Calculated properties

At the r²SCAN+rVV10 level, a surface N atom (bonded to 2 H and Al, and to Al of the adsorbate; donating 2 H bonds to N; level with the adsorbate-free surface's top heavy atom) beside the adsorbed product of the step N-AlMe2* + N2H4 → N-AlMe(NHNH2)* + CH4 (earlier: AlMe3 monomer binds at N-H and loses Me as CH4) on AlN (10-10) face with all top aluminum sites singly occupied by NH2 and all top nitrogen sites singly occupied by hydrogen (at a coverage of 1.08/nm²) (remark: the product may have lower forms) shows a bonded N–H distance of 1.02 Å, a bonded N–Al distance of 1.88 Å, a substrate–adsorbate bond distance d(N–Al) of 1.94 Å and a shortest H···acceptor distance for H-bonds donated to N of 2.15 Å.

According to r²SCAN+rVV10, an N atom (bonded to H and 2 C, and to Ru of the surface; donating an H bond to O) of intact adsorbed HNEt2 on Ru(0001) surface with a 1/4 ML p(2×2) oxygen adlayer in hcp hollow sites (at a coverage of 0.99/nm²) has a bonded N–H distance of 1.02 Å, a bonded N–C distance of 1.49 Å, a N(adsorbate)-Ru(surface) bond distance of 2.31 Å, a H···O distance of the donated hydrogen bond of 2.04 Å and a vertical position with respect to the top non-H surface atom prior to adsorption of 1.2 Å.

According to r²SCAN+rVV10, an N atom (bonded to H and 2 C, and to Mo of the surface) of intact adsorbed HNEt2 on bare Mo(110) (coverage 0.89 per nm²) has a bonded N–H distance of 1.02 Å, a shortest N–C bond of 1.48 Å, a d_max(N–C) of 1.49 Å, a N(adsorbate)-Mo(surface) bond distance of 2.33 Å and a vertical position with respect to the top non-H surface atom prior to adsorption of 2.4 Å.